Nb3ReFe3 (space group P6/mmm)
functional: DFT-r2SCAN
density: 10.23 g/cm³
energy above competing phases: 95 meV/atom
cohesive energy: 5.88 eV/atom
states at Fermi level: 0.81 per eV per atom

tetragonal OsCuSr₂O₆ (space group I4/m, no. 87)
functional: DFT-r2SCAN
density: 7.10 g/cm³
energy above competing phases: 8 meV/atom
cohesive energy: 5.23 eV/atom
states at Fermi level: 0.46 per eV per atom